Computed values

With DFT-r2SCAN, we obtain for C on O's site next to N on O's site in monoclinic ZrO2 in P21/c (remark: a level of C_O–N_O may be missing) a complex binding energy ((C_{O}–N_{O})•• from C_{O}••• + N_{O}′, positive if bound) of 2.69 eV, a complex binding energy ((C_{O}–N_{O})• from C_{O}•• + N_{O}′, positive if bound) of 2.48 eV and a complex binding energy ((C_{O}–N_{O})′′′ from C_{O}′′ + N_{O}′, positive if bound) of -0.40 eV.
With DFT-HSE06, we obtain for Si on C's site next to interstitial H in C in Fd-3m (remark: Si_C–H_i(0) is lower with its parts further apart) a complex binding energy (Fermi energy at mid-gap, positive if bound) of -0.28 eV and a complex binding energy (neutral pair from neutral constituents, positive if bound) of -0.28 eV.